Relaxed structures from a DFT study of P substituting for Si at the coincidence interface of Si-terminated CoSi2(111) with Si-terminated 3C-SiC(111)

They can include metastable forms and reference structures, such as a clean host or a free molecule. Learned potentials proposed many of the starting structures, and made any amorphous part.

A slab (C52Co36PSi123), relaxed in r2SCAN with the first 53 atoms held:
212
Lattice="11.2757 0 0 -5.6379 9.765 0 0 0 33.52" pbc="T T F"
Si 0.004 0 13.895
Si 6.061 1.487 14.012
Si 0.769 2.977 14.017
Si 3.901 3.776 14.012
Si 6.963 4.503 14.012
Si -1.332 5.278 14.03
Si 1.738 5.97 14.03
Si -3.438 7.615 14.017
Si -0.395 8.283 14.03
Si 2.681 8.939 14.017
Si 2.999 0.852 14.07
Si 9.044 2.168 14.07
Si 4.882 6.745 14.07
C 9.593 0.386 14.632
C 1.181 1.268 14.632
C -0.994 3.494 14.591
C 2.13 4.197 14.561
C -3.062 5.826 14.561
C 3.115 7.154 14.591
C 6.151 8.112 14.632
C -2.11 8.883 14.591
C 0.944 9.508 14.561
C 4.352 2.074 14.696
C 7.309 2.729 14.696
C 5.264 4.963 14.696
C 0.004 6.51 14.671
Si 5.642 3.255 16.244
Si 0.004 0 16.348
Si -1.45 3.329 16.417
Si 2.08 3.745 16.365
Si -3.429 6.095 16.365
Si 3.485 6.842 16.417
Si -2.024 9.36 16.417
Si 1.361 9.69 16.365
Si 0.004 6.51 16.596
Co 0.56 2.131 16.913
Co 3.724 2.077 16.869
Co 7.621 2.183 16.869
Co 5.58 5.505 16.869
Co -4.067 8.218 16.913
Co 3.518 9.182 16.913
Co -1.726 5.23 17.536
Co 1.977 5.653 17.536
Co -0.24 8.648 17.536
Si 2.005 0.775 17.835
Si 9.608 1.346 17.835
Si 5.312 7.645 17.835
Si 5.624 1.184 17.851
Si 0.259 4.25 17.872
Si 3.857 4.306 17.851
Si 7.444 4.276 17.851
Si -2.081 7.419 17.872
Si 1.834 7.861 17.872
P 4.78 0.258 4.778
Si 3.193 0.708 6.495
Si 5.959 1.393 6.503
Si 9.106 2.24 6.464
Si 0.89 3.013 6.464
Si 6.927 4.5 6.487
Si -1.306 5.268 6.461
Si 1.739 6.027 6.472
Si 4.776 6.758 6.508
Si -3.447 7.514 6.547
Si -0.466 8.418 6.491
Si 2.581 9.018 6.549
Si -5.62 9.754 6.473
Si 3.911 3.743 6.554
C 1.369 1.239 6.987
C 7.331 2.705 7
C -0.014 6.575 6.987
C 9.553 0.496 7.077
C -0.861 3.506 7.052
C 2.169 4.273 7.09
C 5.208 5.008 7.11
C -3.033 5.742 7.093
C 3.041 7.263 7.092
C 6.084 8.007 7.091
C 4.331 2.027 7.219
C -2.18 8.744 7.205
C 0.89 9.508 7.219
Si 1.325 1.256 8.95
Si 9.545 0.495 8.982
Si 7.362 2.73 8.965
Si -0.864 3.506 8.957
Si 2.168 4.27 8.995
Si 5.215 5.011 9.013
Si -3.025 5.749 8.997
Si -0.004 6.533 8.952
Si 3.038 7.258 8.996
Si 6.084 8.013 8.996
Si 4.332 2.018 9.069
Si -2.172 8.755 9.054
Si 0.876 9.506 9.068
C 7.815 0.997 9.626
C -0.425 1.755 9.56
C 2.588 2.521 9.625
C 5.652 3.259 9.628
C 8.675 3.983 9.588
C 0.424 4.774 9.574
C 3.478 5.515 9.622
C 6.524 6.261 9.616
C -1.725 7.001 9.619
C 1.303 7.745 9.622
C 4.345 8.503 9.594
C -3.9 9.28 9.608
C 4.764 0.251 9.665
Si 4.755 0.255 11.547
Si 7.808 0.978 11.519
Si -0.446 1.755 11.469
Si 2.575 2.529 11.518
Si 5.651 3.258 11.514
Si 8.681 3.981 11.508
Si 0.42 4.766 11.49
Si 3.486 5.521 11.525
Si 6.541 6.269 11.515
Si -1.72 7.011 11.512
Si 1.306 7.741 11.514
Si 4.35 8.494 11.486
Si -3.894 9.291 11.493
C -0.001 0.004 12.04
C 6.063 1.501 12.13
C 9.092 2.215 12.139
C 0.825 3.013 12.107
C 3.914 3.771 12.122
C 6.959 4.496 12.123
C -1.305 5.26 12.125
C 1.733 5.996 12.131
C 4.822 6.758 12.144
C -3.442 7.549 12.112
C -0.421 8.258 12.138
C 2.623 8.976 12.112
C 3.014 0.798 12.153
Si 0.16 2.143 19.317
Si 3.754 2.138 19.3
Si 7.551 2.181 19.301
Si 5.616 5.445 19.302
Si -3.856 8.556 19.318
Si 3.707 8.83 19.314
Si 1.87 5.361 19.684
Si -1.924 5.457 19.685
Si 0.06 8.694 19.683
Co 1.94 0.963 20.087
Co 5.68 1.129 20.116
Co 9.477 1.198 20.086
Co 3.785 4.28 20.128
Co 7.454 4.348 20.13
Co 5.504 7.604 20.086
Co -0.037 4.294 20.162
Co -1.892 7.646 20.155
Co 1.942 7.577 20.151
Si 7.594 0.061 20.928
Si 1.9 3.159 20.94
Si 7.427 6.54 20.94
Si -5.635 9.762 20.919
Si 3.808 0.038 20.985
Si 5.64 3.249 20.964
Si 9.339 3.276 20.999
Si 3.775 6.446 20.998
Si 0.003 6.505 21.008
Si 1.886 1.053 22.444
Si 9.425 1.101 22.442
Si 5.613 7.6 22.439
Si 5.654 1.094 22.455
Si -0.003 4.326 22.499
Si 3.765 4.327 22.475
Si 7.505 4.345 22.477
Si -1.885 7.6 22.486
Si 1.899 7.59 22.483
Co 3.778 0.002 23.246
Co 7.544 0.002 23.199
Co 1.888 3.227 23.223
Co 5.64 3.254 23.245
Co 7.503 6.523 23.223
Co -5.634 9.758 23.227
Co 9.377 3.257 23.266
Co 0.004 6.519 23.26
Co 3.761 6.492 23.265
Si -0.005 2.168 24.022
Si 3.768 2.16 24.027
Si 7.514 2.158 24.028
Si -1.881 5.435 24.045
Si 1.872 5.407 24.045
Si 5.642 5.42 24.04
Si -3.746 8.688 24.032
Si 0.021 8.69 24.032
Si 3.761 8.673 24.032
Si 1.919 3.227 25.54
Si 5.64 3.262 25.539
Si -3.758 6.511 25.541
Si -1.875 9.755 25.532
Si 1.893 9.759 25.498
Si 5.637 9.763 25.543
Si 9.357 3.234 25.562
Si 3.753 6.507 25.561
Si 0.003 6.55 25.557
Co 3.811 2.139 26.301
Co 7.463 2.13 26.305
Co 0.003 2.183 26.299
Co -1.871 5.42 26.325
Co 1.863 5.402 26.325
Co 5.642 5.425 26.329
Co -3.76 8.679 26.322
Co 0.017 8.741 26.309
Co 3.756 8.684 26.329
Si 1.854 1.097 26.933
Si 9.427 1.101 26.937
Si 3.733 4.35 26.943
Si 7.545 4.351 26.947
Si -0.007 4.335 26.968
Si 1.884 7.55 26.954
Si -1.875 7.568 26.951
Si 5.638 7.596 26.985

A slab (C52Co36PSi123, net moment 1 μB), relaxed in r2SCAN with the first 53 atoms held:
212
Lattice="11.2757 0 0 -5.6379 9.765 0 0 0 33.52" pbc="T T F"
Si 0.004 0 13.895
Si 6.061 1.487 14.012
Si 0.769 2.977 14.017
Si 3.901 3.776 14.012
Si 6.963 4.503 14.012
Si -1.332 5.278 14.03
Si 1.738 5.97 14.03
Si -3.438 7.615 14.017
Si -0.395 8.283 14.03
Si 2.681 8.939 14.017
Si 2.999 0.852 14.07
Si 9.044 2.168 14.07
Si 4.882 6.745 14.07
C 9.593 0.386 14.632
C 1.181 1.268 14.632
C -0.994 3.494 14.591
C 2.13 4.197 14.561
C -3.062 5.826 14.561
C 3.115 7.154 14.591
C 6.151 8.112 14.632
C -2.11 8.883 14.591
C 0.944 9.508 14.561
C 4.352 2.074 14.696
C 7.309 2.729 14.696
C 5.264 4.963 14.696
C 0.004 6.51 14.671
Si 5.642 3.255 16.244
Si 0.004 0 16.348
Si -1.45 3.329 16.417
Si 2.08 3.745 16.365
Si -3.429 6.095 16.365
Si 3.485 6.842 16.417
Si -2.024 9.36 16.417
Si 1.361 9.69 16.365
Si 0.004 6.51 16.596
Co 0.56 2.131 16.913
Co 3.724 2.077 16.869
Co 7.621 2.183 16.869
Co 5.58 5.505 16.869
Co -4.067 8.218 16.913
Co 3.518 9.182 16.913
Co -1.726 5.23 17.536
Co 1.977 5.653 17.536
Co -0.24 8.648 17.536
Si 2.005 0.775 17.835
Si 9.608 1.346 17.835
Si 5.312 7.645 17.835
Si 5.624 1.184 17.851
Si 0.259 4.25 17.872
Si 3.857 4.306 17.851
Si 7.444 4.276 17.851
Si -2.081 7.419 17.872
Si 1.834 7.861 17.872
Si 3.037 0.752 6.504
Si 6.074 1.502 6.512
Si 9.109 2.252 6.503
Si 0.878 3.01 6.504
Si 3.914 3.759 6.513
Si 6.946 4.509 6.514
Si -1.298 5.26 6.5
Si 1.74 6.007 6.501
Si 4.776 6.758 6.506
Si -3.462 7.508 6.505
Si -0.429 8.263 6.5
Si 2.599 9.009 6.505
Si -5.638 9.764 6.504
C 9.538 0.496 7.092
C 1.301 1.254 7.091
C 4.338 2.002 7.103
C 7.377 2.754 7.103
C -0.861 3.506 7.087
C 2.179 4.259 7.102
C 5.214 5.01 7.108
C -3.026 5.757 7.105
C 0.006 6.51 7.09
C 3.041 7.257 7.092
C 6.08 8.011 7.093
C -2.161 8.764 7.091
C 0.868 9.514 7.103
Si 9.538 0.494 8.994
Si 1.3 1.259 8.994
Si 4.335 2.005 9.007
Si 7.377 2.75 9.007
Si -0.864 3.506 8.991
Si 2.174 4.264 9.006
Si 5.214 5.011 9.01
Si -3.023 5.756 9.007
Si 0.005 6.51 8.994
Si 3.04 7.258 8.995
Si 6.084 8.012 8.995
Si -2.161 8.765 8.994
Si 0.865 9.51 9.006
C 4.766 0.251 9.623
C 7.804 0.992 9.617
C -0.443 1.754 9.595
C 2.599 2.514 9.616
C 5.641 3.255 9.615
C 8.682 3.998 9.622
C 0.434 4.76 9.608
C 3.479 5.516 9.624
C 6.522 6.261 9.618
C -1.725 7.013 9.61
C 1.305 7.757 9.61
C 4.345 8.502 9.597
C -3.891 9.274 9.597
Si 4.756 0.255 11.525
Si 7.801 0.972 11.515
Si -0.454 1.754 11.487
Si 2.584 2.526 11.515
Si 5.642 3.255 11.508
Si 8.683 3.988 11.525
Si 0.425 4.761 11.507
Si 3.487 5.522 11.525
Si 6.54 6.268 11.516
Si -1.722 7.02 11.508
Si 1.308 7.75 11.508
Si 4.352 8.493 11.488
Si -3.887 9.284 11.487
C 0.004 0 12.04
C 3.018 0.794 12.146
C 6.059 1.5 12.123
C 9.085 2.214 12.146
C 0.829 3.007 12.113
C 3.913 3.772 12.123
C 6.954 4.494 12.123
C -1.302 5.266 12.13
C 1.734 6.001 12.13
C 4.822 6.758 12.146
C -3.442 7.547 12.114
C -0.421 8.263 12.131
C 2.625 8.977 12.113
Si 0.163 2.143 19.315
Si 3.76 2.141 19.303
Si 7.551 2.186 19.303
Si 5.616 5.445 19.304
Si -3.858 8.559 19.316
Si 3.707 8.833 19.315
Si 1.876 5.365 19.683
Si -1.93 5.467 19.683
Si 0.061 8.714 19.683
Co 1.945 0.964 20.084
Co 5.684 1.147 20.135
Co 9.477 1.203 20.085
Co -0.041 4.301 20.148
Co 3.788 4.28 20.132
Co 7.452 4.351 20.134
Co 1.939 7.584 20.149
Co 5.504 7.606 20.084
Co -1.891 7.659 20.149
Si 0.004 0.003 20.911
Si 7.595 0.066 20.938
Si 1.899 3.163 20.936
Si 7.43 6.547 20.937
Si 3.814 0.048 20.996
Si 5.641 3.26 21.003
Si 9.338 3.282 20.996
Si 3.772 6.449 20.994
Si 0.003 6.514 21
Si 1.893 1.061 22.442
Si 9.425 1.109 22.442
Si 5.617 7.607 22.442
Si 5.657 1.103 22.48
Si -0.001 4.335 22.483
Si 3.771 4.327 22.479
Si 7.506 4.347 22.48
Si -1.876 7.61 22.484
Si 1.897 7.599 22.484
Co 0.007 0.004 23.211
Co 7.545 0.008 23.214
Co 1.878 3.24 23.212
Co -3.765 6.531 23.213
Co 0.006 6.514 23.244
Co 3.783 0.009 23.256
Co -1.884 3.272 23.256
Co 5.644 3.26 23.308
Co 3.76 6.497 23.255
Si -0.002 2.172 24.028
Si 3.74 2.163 24.025
Si 7.547 2.16 24.026
Si 5.646 5.458 24.025
Si -3.749 8.693 24.03
Si 3.771 8.677 24.029
Si -1.878 5.446 24.051
Si 1.874 5.417 24.05
Si 0.023 8.68 24.052
Si 0.006 0.005 25.527
Si 7.523 0.012 25.535
Si 1.89 3.257 25.533
P 5.642 3.261 25.536
Si -3.757 6.512 25.534
Si 0.007 6.515 25.537
Si 3.775 0.007 25.555
Si -1.881 3.268 25.555
Si 3.761 6.506 25.554
Co 0.007 2.17 26.309
Co 3.815 2.208 26.306
Co 7.468 2.204 26.308
Co -1.874 5.442 26.341
Co 1.876 5.423 26.34
Co 5.647 5.371 26.307
Co -3.757 8.687 26.311
Co 0.017 8.68 26.343
Co 3.769 8.689 26.31
Si 1.917 1.106 26.955
Si 5.644 1.052 27.035
Si 9.374 1.108 26.956
Si -0.002 4.34 26.994
Si 3.735 4.364 27.032
Si 7.557 4.364 27.034
Si -1.872 7.61 26.994
Si 1.895 7.595 26.995
Si 5.644 7.566 26.956

A slab (C52Co36PSi123, net moment 12.7 μB), relaxed in r2SCAN with the first 53 atoms held:
212
Lattice="11.2757 0 0 -5.6379 9.765 0 0 0 33.52" pbc="T T F"
Si 0.004 0 13.895
Si 6.061 1.487 14.012
Si 0.769 2.977 14.017
Si 3.901 3.776 14.012
Si 6.963 4.503 14.012
Si -1.332 5.278 14.03
Si 1.738 5.97 14.03
Si -3.438 7.615 14.017
Si -0.395 8.283 14.03
Si 2.681 8.939 14.017
Si 2.999 0.852 14.07
Si 9.044 2.168 14.07
Si 4.882 6.745 14.07
C 9.593 0.386 14.632
C 1.181 1.268 14.632
C -0.994 3.494 14.591
C 2.13 4.197 14.561
C -3.062 5.826 14.561
C 3.115 7.154 14.591
C 6.151 8.112 14.632
C -2.11 8.883 14.591
C 0.944 9.508 14.561
C 4.352 2.074 14.696
C 7.309 2.729 14.696
C 5.264 4.963 14.696
C 0.004 6.51 14.671
Si 5.642 3.255 16.244
Si 0.004 0 16.348
Si -1.45 3.329 16.417
Si 2.08 3.745 16.365
Si -3.429 6.095 16.365
Si 3.485 6.842 16.417
Si -2.024 9.36 16.417
Si 1.361 9.69 16.365
Si 0.004 6.51 16.596
Co 0.56 2.131 16.913
Co 3.724 2.077 16.869
Co 7.621 2.183 16.869
Co 5.58 5.505 16.869
Co -4.067 8.218 16.913
Co 3.518 9.182 16.913
Co -1.726 5.23 17.536
Co 1.977 5.653 17.536
Co -0.24 8.648 17.536
Si 2.005 0.775 17.835
Si 9.608 1.346 17.835
Si 5.312 7.645 17.835
Si 5.624 1.184 17.851
Si 0.259 4.25 17.872
Si 3.857 4.306 17.851
Si 7.444 4.276 17.851
Si -2.081 7.419 17.872
Si 1.834 7.861 17.872
Si 0.004 0 6.501
Si 3.04 0.754 6.501
Si 6.074 1.503 6.509
Si 9.109 2.253 6.501
Si 0.873 3.009 6.5
Si 3.909 3.757 6.509
Si 6.944 4.505 6.509
Si -1.298 5.259 6.496
Si 1.739 6.008 6.496
Si 4.776 6.759 6.501
Si -3.462 7.508 6.5
Si -0.428 8.263 6.495
Si 2.601 9.013 6.5
C 9.542 0.498 7.092
C 1.304 1.256 7.092
C 4.339 2.004 7.105
C 7.377 2.752 7.105
C -0.865 3.507 7.09
C 2.174 4.26 7.101
C 5.21 5.009 7.105
C -3.029 5.756 7.101
C 0.004 6.51 7.09
C 3.039 7.259 7.09
C 6.079 8.011 7.092
C -2.162 8.764 7.09
C 0.868 9.514 7.101
Si 9.54 0.494 8.995
Si 1.302 1.26 8.995
Si 4.336 2.006 9.008
Si 7.377 2.749 9.008
Si -0.865 3.507 8.993
Si 2.172 4.265 9.006
Si 5.213 5.011 9.008
Si -3.024 5.755 9.006
Si 0.004 6.51 8.994
Si 3.039 7.259 8.993
Si 6.083 8.011 8.995
Si -2.162 8.764 8.993
Si 0.865 9.51 9.006
C 4.766 0.251 9.622
C 7.804 0.991 9.616
C -0.442 1.755 9.595
C 2.599 2.515 9.616
C 5.642 3.255 9.615
C 8.682 3.999 9.622
C 0.433 4.761 9.608
C 3.478 5.516 9.622
C 6.522 6.26 9.616
C -1.726 7.013 9.608
C 1.304 7.757 9.608
C 4.345 8.502 9.595
C -3.891 9.274 9.595
Si 4.756 0.255 11.525
Si 7.802 0.972 11.515
Si -0.453 1.754 11.487
Si 2.584 2.526 11.515
Si 5.642 3.255 11.508
Si 8.683 3.988 11.525
Si 0.426 4.761 11.507
Si 3.487 5.523 11.525
Si 6.54 6.268 11.515
Si -1.722 7.02 11.507
Si 1.308 7.75 11.507
Si 4.352 8.493 11.487
Si -3.887 9.284 11.487
C 0.004 0 12.039
C 3.019 0.794 12.144
C 6.059 1.499 12.122
C 9.085 2.214 12.144
C 0.829 3.007 12.112
C 3.913 3.772 12.122
C 6.954 4.494 12.122
C -1.302 5.266 12.13
C 1.734 6.001 12.13
C 4.822 6.758 12.145
C -3.442 7.547 12.112
C -0.421 8.263 12.13
C 2.625 8.976 12.112
Si 0.163 2.138 19.316
Si 3.757 2.135 19.302
Si 7.551 2.179 19.302
Si 5.615 5.443 19.305
Si -3.858 8.555 19.317
Si 3.707 8.829 19.316
Si 1.871 5.358 19.684
Si -1.927 5.459 19.685
Si 0.06 8.695 19.685
Co 1.944 0.959 20.085
Co 5.681 1.129 20.119
Co 9.477 1.197 20.086
Co 3.785 4.276 20.126
Co 7.453 4.346 20.128
Co 1.941 7.575 20.15
Co 5.503 7.602 20.085
Co -0.041 4.292 20.154
Co -1.894 7.649 20.154
Si 7.592 0.059 20.939
Si 1.899 3.157 20.94
Si 7.428 6.538 20.939
Si -5.635 9.763 20.916
Si 3.812 0.038 20.998
Si 5.639 3.247 20.974
Si 9.336 3.276 21.001
Si 3.772 6.441 20.997
Si 0.002 6.504 21.008
Si 1.894 1.052 22.445
Si 9.422 1.1 22.445
Si 5.615 7.597 22.442
Si 5.656 1.092 22.464
Si -0.002 4.324 22.494
Si 3.769 4.319 22.477
Si 7.506 4.339 22.479
Si -1.879 7.601 22.488
Si 1.897 7.59 22.486
Co 7.54 0.002 23.216
Co 1.883 3.228 23.216
Co 7.507 6.52 23.216
Co -5.631 9.759 23.218
Co 3.785 0.002 23.259
Co 5.643 3.245 23.257
Co 9.385 3.26 23.261
Co 0.005 6.509 23.256
Co 3.761 6.488 23.257
Si -0.003 2.167 24.032
Si 3.758 2.164 24.049
Si 5.643 5.425 24.04
Si -3.75 8.681 24.03
Si 3.771 8.666 24.029
Si 7.527 2.163 24.051
Si -1.88 5.433 24.055
Si 1.874 5.405 24.054
Si 0.021 8.673 24.057
Si 1.902 3.234 25.538
Si 5.642 3.263 25.543
Si -3.757 6.508 25.534
Si -5.633 9.759 25.536
Si -1.878 9.751 25.537
Si 1.901 9.754 25.512
Si 9.379 3.243 25.561
Si 0.005 6.526 25.556
Si 3.758 6.502 25.555
Co 3.807 2.141 26.344
Co 7.472 2.133 26.347
Co 0.006 2.166 26.313
Co -1.879 5.424 26.34
Co 1.878 5.406 26.339
Co 5.646 5.412 26.327
Co -3.749 8.679 26.318
Co 3.758 8.682 26.318
Co 0.018 8.731 26.357
Si 1.881 1.087 26.97
P 5.637 1.081 27.002
Si 9.407 1.09 26.974
Si -0.003 4.332 26.982
Si 3.755 4.332 26.984
Si 7.532 4.331 26.986
Si -1.865 7.589 26.988
Si 1.885 7.573 26.99
Si 5.642 7.591 26.976

A slab (C52Co36PSi123, net moment 9.7 μB), relaxed in r2SCAN with the first 53 atoms held:
212
Lattice="11.2757 0 0 -5.6379 9.765 0 0 0 33.52" pbc="T T F"
Si 0.004 0 13.895
Si 6.061 1.487 14.012
Si 0.769 2.977 14.017
Si 3.901 3.776 14.012
Si 6.963 4.503 14.012
Si -1.332 5.278 14.03
Si 1.738 5.97 14.03
Si -3.438 7.615 14.017
Si -0.395 8.283 14.03
Si 2.681 8.939 14.017
Si 2.999 0.852 14.07
Si 9.044 2.168 14.07
Si 4.882 6.745 14.07
C 9.593 0.386 14.632
C 1.181 1.268 14.632
C -0.994 3.494 14.591
C 2.13 4.197 14.561
C -3.062 5.826 14.561
C 3.115 7.154 14.591
C 6.151 8.112 14.632
C -2.11 8.883 14.591
C 0.944 9.508 14.561
C 4.352 2.074 14.696
C 7.309 2.729 14.696
C 5.264 4.963 14.696
C 0.004 6.51 14.671
Si 5.642 3.255 16.244
Si 0.004 0 16.348
Si -1.45 3.329 16.417
Si 2.08 3.745 16.365
Si -3.429 6.095 16.365
Si 3.485 6.842 16.417
Si -2.024 9.36 16.417
Si 1.361 9.69 16.365
Si 0.004 6.51 16.596
Co 0.56 2.131 16.913
Co 3.724 2.077 16.869
Co 7.621 2.183 16.869
Co 5.58 5.505 16.869
Co -4.067 8.218 16.913
Co 3.518 9.182 16.913
Co -1.726 5.23 17.536
Co 1.977 5.653 17.536
Co -0.24 8.648 17.536
Si 2.005 0.775 17.835
Si 9.608 1.346 17.835
Si 5.312 7.645 17.835
Si 5.624 1.184 17.851
Si 0.259 4.25 17.872
Si 3.857 4.306 17.851
Si 7.444 4.276 17.851
Si -2.081 7.419 17.872
Si 1.834 7.861 17.872
P 4.778 0.26 4.776
Si 3.193 0.708 6.494
Si 5.959 1.394 6.502
Si 9.104 2.243 6.463
Si 0.884 3.01 6.463
Si 6.928 4.498 6.482
Si -1.305 5.268 6.458
Si 1.74 6.024 6.469
Si 4.776 6.759 6.503
Si -3.451 7.514 6.542
Si -0.466 8.418 6.489
Si 2.59 9.019 6.543
Si -5.62 9.755 6.474
Si 3.908 3.744 6.551
C 1.37 1.238 6.99
C 7.329 2.704 7.002
C -0.014 6.576 6.986
C 9.556 0.5 7.081
C -0.865 3.507 7.056
C 2.164 4.271 7.09
C 5.208 5.009 7.107
C -3.034 5.742 7.09
C 3.04 7.261 7.092
C 6.08 8.009 7.094
C 4.33 2.029 7.216
C -2.181 8.743 7.201
C 0.894 9.507 7.212
Si 9.546 0.497 8.986
Si 1.327 1.255 8.952
Si 7.36 2.729 8.965
Si -0.865 3.507 8.96
Si 2.166 4.269 8.996
Si 5.215 5.011 9.011
Si -3.025 5.748 8.996
Si -0.005 6.534 8.951
Si 3.038 7.257 8.996
Si 6.083 8.014 8.998
Si 4.332 2.019 9.066
Si -2.172 8.754 9.051
Si 0.878 9.506 9.063
C 7.815 0.997 9.625
C -0.424 1.756 9.562
C 2.588 2.521 9.625
C 5.651 3.26 9.627
C 8.674 3.983 9.588
C 0.424 4.775 9.575
C 3.478 5.514 9.62
C 6.524 6.261 9.614
C -1.726 7 9.617
C 1.303 7.746 9.621
C 4.343 8.503 9.594
C -3.9 9.28 9.607
C 4.765 0.251 9.661
Si 4.755 0.255 11.545
Si 7.808 0.978 11.519
Si -0.445 1.755 11.47
Si 2.576 2.529 11.519
Si 5.651 3.258 11.514
Si 8.68 3.981 11.509
Si 0.42 4.767 11.491
Si 3.487 5.521 11.524
Si 6.541 6.269 11.514
Si -1.72 7.011 11.511
Si 1.306 7.741 11.514
Si 4.35 8.494 11.486
Si -3.894 9.291 11.493
C -0.001 0.004 12.04
C 6.063 1.501 12.129
C 9.092 2.215 12.138
C 0.825 3.014 12.106
C 3.914 3.771 12.121
C 6.959 4.496 12.123
C -1.305 5.26 12.124
C 1.733 5.996 12.13
C 4.822 6.758 12.143
C -3.442 7.549 12.111
C -0.421 8.258 12.136
C 2.623 8.976 12.111
C 3.014 0.797 12.152
Si 0.161 2.14 19.317
Si 3.756 2.134 19.301
Si 7.552 2.177 19.301
Si 5.617 5.441 19.302
Si -3.855 8.553 19.317
Si 3.709 8.827 19.315
Si 1.873 5.352 19.683
Si -1.922 5.45 19.685
Si 0.063 8.685 19.683
Co 1.942 0.959 20.087
Co 5.681 1.122 20.114
Co 9.478 1.194 20.085
Co 3.788 4.274 20.129
Co 7.455 4.344 20.13
Co 1.945 7.569 20.148
Co 5.505 7.6 20.085
Co -0.035 4.288 20.163
Co -1.89 7.64 20.154
Si 7.595 0.055 20.927
Si 1.902 3.154 20.941
Si 7.428 6.536 20.94
Si -5.634 9.758 20.919
Si 3.809 0.032 20.984
Si 5.642 3.242 20.964
Si 9.339 3.272 20.999
Si 3.777 6.44 20.999
Si 0.006 6.499 21.007
Si 1.888 1.047 22.444
Si 9.427 1.095 22.441
Si 5.614 7.595 22.439
Si 5.655 1.087 22.453
Si -0.001 4.32 22.5
Si 3.768 4.321 22.475
Si 7.506 4.34 22.477
Si -1.883 7.594 22.485
Si 1.902 7.583 22.481
Co 1.89 3.221 23.222
Co 5.643 3.247 23.245
Co 7.505 6.518 23.223
Co -1.859 9.761 23.245
Co 1.908 9.76 23.198
Co 5.643 9.753 23.227
Co 9.378 3.251 23.265
Co 0.006 6.514 23.259
Co 3.764 6.486 23.265
Si -0.003 2.162 24.021
Si 3.77 2.153 24.027
Si 7.516 2.151 24.028
Si -1.879 5.429 24.044
Si 1.874 5.401 24.044
Si 5.643 5.414 24.04
Si -3.744 8.682 24.032
Si 0.023 8.684 24.031
Si 3.763 8.667 24.033
Si 1.921 3.22 25.54
Si 5.642 3.255 25.538
Si -3.756 6.505 25.54
Si -1.872 9.749 25.531
Si 1.894 9.753 25.496
Si 5.638 9.757 25.543
Si 9.359 3.228 25.562
Si 0.005 6.543 25.556
Si 3.755 6.501 25.561
Co 3.812 2.132 26.301
Co 7.466 2.124 26.305
Co 0.006 2.177 26.298
Co -1.869 5.413 26.323
Co 1.865 5.395 26.324
Co 5.644 5.418 26.329
Co -3.758 8.673 26.322
Co 0.019 8.733 26.309
Co 3.756 8.678 26.33
Si 1.856 1.091 26.932
Si 9.431 1.097 26.938
Si 3.735 4.344 26.943
Si 7.547 4.345 26.947
Si -0.005 4.33 26.967
Si 1.885 7.542 26.954
Si -1.873 7.561 26.951
Si 5.639 7.591 26.985
